Within r²SCAN+rVV10, tetragonal AcO$_{4}$V (I4$_{1}$/amd, tetragonal) is found to have a bulk elastic modulus of 111 GPa.
Within r²SCAN+rVV10, tetragonal As$_{3}$Ni$_{4}$Rb (P4/mmm, tetragonal) is found to have a formation energy per atom of -0.36 eV/atom.
tetragonal Mg$_{2}$ScZn (I4/mmm, tetragonal) was studied in r2SCAN, where its mass density equals 3.28 g cm⁻³, its decomposition energy (negative if stable) equals 10 meV/atom, its cohesive energy E$_{c}$ equals 2.42 eV/atom and its total DOS at the Fermi energy equals 0.40 per eV per atom.
In2GeS (I-42d) was studied in r2SCAN, where its formation energy per atom equals -0.35 eV/atom.